With r2SCAN meta-GGA, we obtain for LaMn₃Ni₂ [P6/mmm] a crystallographic density Dx of 6.92 g/cc, an energy relative to the most stable decomposition products of 44 meV per atom, an atomization energy per atom of 3.98 eV per atom and an electronic DOS g(EF) of 0.76 per eV per atom. Calculations on Li₂TiO₃ [Cmc2₁] with DFT (PBE) yield an E_form of -2.62 eV per atom. Experiment gives Li2TiO3 (C2/c) a formation enthalpy of -1670.7 kJ/mol, or -2.8859 eV/atom (298.15 K). Calculations on NaLiCu2O2 [Imm2] with r2SCAN meta-GGA yield a volume per atom of 13.5 Å³/atom. Calculations on BeAl2SeS3 [Pnma] with r2SCANh yield a calculated min. direct gap of 3.41 eV, a crystallographic density Dx of 2.87 g/cc and an energy relative to the most stable decomposition products of 14 meV per atom. Calculations on WICl₂ [Ama2] with r2SCAN+U yield a volume per atom of 28.4 Å³/atom. Calculations on ordered Na₀.₅Li₁.₅PtBi [Pmm2] with r2SCAN meta-GGA yield a volume per atom of 18.1 Å³/atom. Calculations on ScTc₂Si [Cmcm] with r2SCAN meta-GGA yield a volume per atom of 15.4 Å³/atom. With r2SCAN meta-GGA, we obtain for Hf₄Mo₃Al₅ [P6̄m2] a net spin moment of 0.00 μB per atom.